Computed values

GGA-PBEsol gives a random distribution of Ga on the Si sublattice of orthorhombic NiSi [Pnma] (defect-to-lattice-site ratio 12.0:100, corresponding to 24% of the silicon positions) (remark: a cell changed shape, which a film might not allow) a smallest nearest-neighbour separation between gallium atoms of 2.65 angstrom, a shortest Ga–Si distance of 2.61 angstrom, a shortest Ga–Ni distance of 2.29 angstrom, a smallest nearest-neighbour separation between silicon atoms of 2.54 angstrom, a shortest Si–Ni distance of 2.20 angstrom and a smallest nearest-neighbour separation between nickel atoms of 2.50 angstrom. GGA-PBEsol predicts that a random distribution of Ga on the Si sublattice of cubic CoSi₂ [Fm3̄m] (defect-to-lattice-site ratio 2.9:100, corresponding to 4% of the silicon positions) has a smallest nearest-neighbour separation between gallium atoms of 2.65 angstrom, a shortest Ga–Co distance of 2.36 angstrom, a shortest Ga–Si distance of 2.65 angstrom, a smallest nearest-neighbour separation between cobalt atoms of 3.62 angstrom, a shortest Co–Si distance of 2.25 angstrom and a smallest nearest-neighbour separation between silicon atoms of 2.62 angstrom.